First-principles data

Within transition-state theory on ωB97M-V//r2SCAN+rVV10, the reaction HfCl4 → HfCl3* + Cl* at a full inhibitor layer of aniline (bound by aniline → aniline*; 3.3 per nm²), less one molecule per cell, on amorphous HfO2 bearing 6.7 fluorine atoms per square nanometer (surface cell area 1.19 nm², p = 10 Pa) (remark: not checked against measurements; a lower path may exist; from a constrained structure, not a true saddle; one patch of a glass that a learned potential made; the rate leaves out the wait in a deeper state, so may be far too fast; the slab has a lower form; the top may be a constrained point on the way into the layer; the top of the way in, as none of the reaction's own was located; with estimated vibrations) is found to have a log10 of the rate constant from the adsorbed state in s⁻¹ at 250 °C of 6.4.
Within transition-state theory on optB88-vdW//r2SCAN+rVV10, the reaction Si-H* + Ru(PhEt)(Et-chd) → Si-Ru(PhEt)(Et-chd·H)* (Ru(PhEt)(Et-chd) = (1-ethyl-1,4-cyclohexadiene)(ethylbenzene)ruthenium) on SiC (4H polytype, (0001) surface, one H bound to each top Si) (surface cell area 0.98 nm², p = 10 Pa) (remark: r2SCAN+rVV10 missed its lab check on sticking probabilities; a lower path may exist; crowded by its periodic images; its electronic state is in doubt; on the hexagonally stacked one of this polytype's two terraces; the path was followed in a higher electronic state; the saddle may be that of another motion; with estimated vibrations) is found to have a log10 of the rate constant from the adsorbed state in s⁻¹ at 250 °C of -15.8.
Within transition-state theory on rev-vdW-DF2//r2SCAN+rVV10, the reaction [C6H12BO2]* + Hf(NMe2)4 → NMe2* + [C6H12BO2]Hf(NMe2)3* (Hf(NMe2)4 = tetrakis(dimethylamido)hafnium) at a full inhibitor layer of pinacolborane (bound by HBpin → BC6H12O2* + ½ H2; 2.7 per nm²) on bare W(110) (1.48 nm² cell, gas at 10 Pa) (remark: not checked against measurements; from a constrained structure, not a true saddle; with estimated vibrations) is found to have a log10 of the rate constant from the adsorbed state in s⁻¹ at 250 °C of -37.5.
The reaction [C5H4N]H* + Hf(NMe2)4 → [C5H4N]Hf(NMe2)3* + HNMe2 (Hf(NMe2)4 = tetrakis(dimethylamido)hafnium) at a full inhibitor layer of pyridine (bound by pyridine → C5H4N* + H*; 2.0 per nm²) on a-MoO3 with 4.1 OH/nm² (Mo native oxide model) (surface cell area 1.46 nm², p = 10 Pa) was studied in transition-state theory on optB88-vdW//r2SCAN+rVV10 (remark: not checked against measurements; from a constrained structure, not a true saddle; its electronic state is in doubt; one patch of a glass that a learned potential made; with estimated vibrations), where its log10 of the rate constant from the adsorbed state in s⁻¹ at 250 °C equals 10.0.
The reaction HfCp(NMe2)3 → Hf(C5H5)(NMe2)2* + NMe2* (HfCp(NMe2)3 = (cyclopentadienyl)tris(dimethylamido)hafnium) at a full inhibitor layer of butanoic acid (bound by nPrCOOH → C4H7O2* + ½ H2; 6.1 per nm²), less one molecule per cell, on clean Cu(111) surface (surface cell area 1.48 nm², p = 10 Pa) was studied in transition-state theory on rev-vdW-DF2//r2SCAN+rVV10 (remark: not checked against measurements; a higher saddle may lie on the way; a surface atom is drawn up, over an unknown barrier; an unconfirmed saddle; with estimated vibrations), where its log10 of the rate constant from the adsorbed state in s⁻¹ at 250 °C equals -20.4.
Within transition-state theory on optB88-vdW//r2SCAN+rVV10, the reaction [C6H6N]* + CCTBA → [C6H6N]Co2(CO)5(C6H10)* + CO (CCTBA = dicobalt hexacarbonyl tert-butylacetylene) at a full inhibitor layer of aniline (bound by aniline → C6H6N* + ½ H2; 4.5 per nm²) on clean TiN(100) (surface cell area 1.78 nm², p = 10 Pa) (remark: not checked against measurements; from a constrained structure, not a true saddle; with estimated vibrations) is found to have a log10 of the rate constant from the adsorbed state in s⁻¹ at 250 °C of -42.2.
Within transition-state theory on rev-vdW-DF2//r2SCAN+rVV10, the reaction [C8H11O2Si]* + Mo(CO)6 → [C8H11O2Si]Mo(CO)5* + CO at a full inhibitor layer of trimethoxy(phenyl)silane (bound by SiPh(OMe)3 + H* → SiC8H11O2* + CH4O; 1.8 per nm²), less one molecule per cell, on amorphous Al2O3 with 7.2 OH per nm² (1.11 nm² cell, gas at 10 Pa) (remark: not checked against measurements; one patch of a glass that a learned potential made; the slab has a lower form; with estimated vibrations) is found to have a log10 of the rate constant from the adsorbed state in s⁻¹ at 250 °C of -1.3.
The reaction Ru(tmm)(CO)3 → Ru(tmm)(CO)2* + CO* (Ru(tmm)(CO)3 = tricarbonyl(trimethylenemethane)ruthenium) at a full inhibitor layer of imidazole (bound by imidazole → C3H3N2* + ½ H2; 4.4 per nm²), less one molecule per cell, on clean Ru(0001) surface (surface cell area 1.57 nm², p = 10 Pa) was studied in transition-state theory on rev-vdW-DF2//r2SCAN+rVV10 (remark: not checked against measurements; from a constrained structure, not a true saddle; the inhibitors move aside, over an unknown barrier; the top may be a constrained point on the way into the layer; with estimated vibrations), where its log10 of the rate constant from the adsorbed state in s⁻¹ at 250 °C equals 1.6.